{"compound": "Pb⁺ + O⁻ ion-pair channel in gas-phase electron–PbO collisions", "method": "B2GP-PLYP-D3(BJ)//ωB97X-D3(BJ)", "remark": "not checked against measurements", "thermochemical threshold energy at 0 K [eV]": 9.81}
{"compound": "the gas-phase ion-pair formation e⁻ + WF3(NH2) → WF3⁺ + NH2⁻ + e⁻", "method": "PBE0-D3(BJ)//ωB97X-D3(BJ)", "remark": "not checked against measurements; a ground state's spin is unsure", "thermochemical threshold energy at 0 K [eV]": 11.53}
{"compound": "SH⁻ + Zr(SH) fragmentation channel in DEA to gaseous Zr(SH)2", "method": "PBE0-D3(BJ)//ωB97X-D3(BJ)", "remark": "not checked against measurements; a ground state's spin is unsure", "thermochemical threshold energy at 0 K [eV]": 1.84}
{"compound": "gas-phase EI fragmentation pathway TaCl4(NSi2H6) + e⁻ → [TaCl4]⁺ + NSi2H6 + 2e⁻", "method": "r²SCAN-D4//ωB97X-D3(BJ)", "remark": "not checked against measurements", "thermochemical threshold energy at 0 K [eV]": 10.79}
{"compound": "gas-phase dissociative electron attachment e⁻ + SiMe3(NEt2) → SiMe2(NEt2) + CH3⁻", "method": "ωB97M-V//ωB97X-D3(BJ)", "remark": "not checked against measurements", "thermochemical threshold energy at 0 K [eV]": 3.90}
{"compound": "gas-phase ion-pair formation e⁻ + nBu → 1-C4H8⁺ + H⁻ + e⁻", "system": "parent molecule: butyl radical", "method": "ωB97M-V//ωB97X-D3(BJ)", "remark": "not checked against measurements", "thermochemical threshold energy at 0 K [eV]": 9.93}
{"compound": "gas-phase dissociative electron attachment e⁻ + SiH3(NEt2) → SiH2(NEt2)⁻ + H", "method": "r²SCAN-D4//ωB97X-D3(BJ)", "remark": "not checked against measurements", "thermochemical threshold energy at 0 K [eV]": 2.59}
{"compound": "the gas-phase dissociative ionization e⁻ + BH3(py) → BH2(py) + H⁺ + 2 e⁻", "system": "py: pyridine", "method": "PBE0-D3(BJ)//ωB97X-D3(BJ)", "remark": "not checked against measurements", "thermochemical threshold energy at 0 K [eV]": 16.48}
{"compound": "the gas-phase ion-pair formation e⁻ + Rh(C2H4) → Rh⁻ + C2H4⁺ + e⁻", "method": "PBE0-D3(BJ)//ωB97X-D3(BJ)", "remark": "not checked against measurements; an atom's spin-orbit lowering may be too small", "thermochemical threshold energy at 0 K [eV]": 11.09}
{"compound": "gas-phase dissociative electron attachment e⁻ + SnMe3(SiMe3) → SnMe3 + SiMe3⁻", "method": "B2GP-PLYP-D3(BJ)//ωB97X-D3(BJ)", "remark": "not checked against measurements", "thermochemical threshold energy at 0 K [eV]": 2.21}
{"compound": "Cl⁻ + BCl⁺ ion-pair channel of gas-phase BCl2 under electron impact", "method": "CCSD(T)//ωB97X-D3(BJ)", "remark": "not checked against measurements", "thermochemical threshold energy at 0 K [eV]": 9.76}
{"compound": "the gas-phase dissociative ionization e⁻ + HfF4(NH3) → HfF3(NH3) + F⁺ + 2 e⁻", "method": "B2GP-PLYP-D3(BJ)//ωB97X-D3(BJ)", "remark": "not checked against measurements", "thermochemical threshold energy at 0 K [eV]": 24.42}
{"compound": "the gas-phase dissociative ionization e⁻ + BMeF → BF⁺ + CH3 + 2 e⁻", "method": "CCSD(T)//ωB97X-D3(BJ)", "remark": "not checked against measurements", "thermochemical threshold energy at 0 K [eV]": 13.09}
{"compound": "gas-phase dissociative electron attachment e⁻ + InH2(SiMe3) → InH(SiMe3) + H⁻", "method": "r²SCAN-D4//ωB97X-D3(BJ)", "remark": "not checked against measurements", "thermochemical threshold energy at 0 K [eV]": 2.17}
{"compound": "the gas-phase dissociative electron attachment e⁻ + HfCl3 → HfCl2⁻ + Cl", "method": "B2GP-PLYP-D3(BJ)//ωB97X-D3(BJ)", "remark": "not checked against measurements", "thermochemical threshold energy at 0 K [eV]": 3.86}
{"compound": "the gas-phase dissociative ionization e⁻ + Hf(vinyl)Cl3 → Hf(vinyl)Cl2⁺ + Cl + 2 e⁻", "method": "PBE0-D3(BJ)//ωB97X-D3(BJ)", "remark": "not checked against measurements", "thermochemical threshold energy at 0 K [eV]": 12.12}
{"compound": "gas-phase ion-pair formation e⁻ + Hf(NHMe)(OMe)3 → Hf(OMe)3⁺ + NHMe⁻ + e⁻", "method": "B2GP-PLYP-D3(BJ)//ωB97X-D3(BJ)", "remark": "not checked against measurements", "thermochemical threshold energy at 0 K [eV]": 9.73}
{"compound": "gas-phase dissociative electron attachment e⁻ + InMe(SH) → In(SH)⁻ + CH3", "method": "CCSD(T)//ωB97X-D3(BJ)", "remark": "not checked against measurements", "thermochemical threshold energy at 0 K [eV]": 0.31}
{"compound": "TaCl2 + I⁺ + 2e⁻ channel in the electron ionization of gas-phase TaCl2I", "method": "B2GP-PLYP-D3(BJ)//ωB97X-D3(BJ)", "remark": "not checked against measurements; includes a large, rough spin-orbit shift; a ground state's spin is unsure", "thermochemical threshold energy at 0 K [eV]": 13.70}
{"compound": "reaction IrH(PF3)4(g) + e⁻ → Ir(PF3)4⁺(g) + H(g) + 2e⁻", "method": "B2GP-PLYP-D3(BJ)//ωB97X-D3(BJ)", "remark": "not checked against measurements", "thermochemical threshold energy at 0 K [eV]": 10.51}
{"compound": "gas-phase dissociative ionization e⁻ + InMe3(thf) → InMe2(thf)⁺ + CH3 + 2 e⁻", "system": "thf: tetrahydrofuran", "method": "PBE0-D3(BJ)//ωB97X-D3(BJ)", "remark": "not checked against measurements", "thermochemical threshold energy at 0 K [eV]": 7.53}
{"compound": "gas-phase dissociative electron attachment e⁻ + GeMeI → GeI⁻ + CH3", "method": "CCSD(T)//ωB97X-D3(BJ)", "remark": "not checked against measurements", "thermochemical threshold energy at 0 K [eV]": 1.09}
{"compound": "the gas-phase dissociative ionization e⁻ + FeCl2(CO)4 → FeCl(CO)4⁺ + Cl + 2 e⁻", "method": "r²SCAN-D4//ωB97X-D3(BJ)", "remark": "not checked against measurements; a ground state's spin is unsure", "thermochemical threshold energy at 0 K [eV]": 10.73}
{"compound": "F⁻ + CF3CHCHCF2⁺ ion-pair channel of gas-phase CF3CH=CHCF3 under electron impact", "system": "parent molecule: (E)-1,1,1,4,4,4-hexafluoro-2-butene", "method": "r²SCAN-D4//ωB97X-D3(BJ)", "remark": "not checked against measurements", "thermochemical threshold energy at 0 K [eV]": 9.58}
{"compound": "gas-phase dissociative electron attachment e⁻ + InMe3 → InMe2⁻ + CH3", "method": "ωB97M-V//ωB97X-D3(BJ)", "remark": "not checked against measurements", "thermochemical threshold energy at 0 K [eV]": 1.50}
{"compound": "MoF3 + S⁺ + 2e⁻ channel in the electron ionization of gas-phase MoSF3", "method": "PBE0-D3(BJ)//ωB97X-D3(BJ)", "remark": "not checked against measurements", "thermochemical threshold energy at 0 K [eV]": 14.18}
{"compound": "gas-phase ion-pair formation e⁻ + Zn(MeCp) → Zn⁺ + MeCp⁻ + e⁻", "method": "r²SCAN-D4//ωB97X-D3(BJ)", "remark": "not checked against measurements", "thermochemical threshold energy at 0 K [eV]": 8.56}
{"compound": "dissociative electron ionisation of isolated ZrF(OH)3 (products: ZrF(OH)2, OH⁺, 2 e⁻)", "method": "B2GP-PLYP-D3(BJ)//ωB97X-D3(BJ)", "remark": "not checked against measurements", "thermochemical threshold energy at 0 K [eV]": 18.38}
{"compound": "gas-phase dissociative ionization e⁻ + 4-FC6H4NH2 → C6H5FN (SMILES [NH]c1ccc(F)cc1) + H⁺ + 2 e⁻", "system": "parent molecule: 4-fluoroaniline", "method": "ωB97M-V//ωB97X-D3(BJ)", "thermochemical threshold energy at 0 K [eV]": 17.28}
{"compound": "F atom elimination from SnFI upon gas-phase electron capture to leave the SnI⁻ anion", "method": "ωB97M-V//ωB97X-D3(BJ)", "remark": "not checked against measurements", "thermochemical threshold energy at 0 K [eV]": 3.47}
{"compound": "gas-phase dissociative ionization e⁻ + AsH2(NEt2) → AsH2 + NEt2⁺ (rearranged) + 2 e⁻", "method": "ωB97M-V//ωB97X-D3(BJ)", "remark": "not checked against measurements", "thermochemical threshold energy at 0 K [eV]": 7.27}
{"compound": "reaction SiFClBr(g) + e⁻ → SiFCl⁺(g) + Br(g) + 2e⁻", "method": "PBE0-D3(BJ)//ωB97X-D3(BJ)", "remark": "not checked against measurements", "thermochemical threshold energy at 0 K [eV]": 12.20}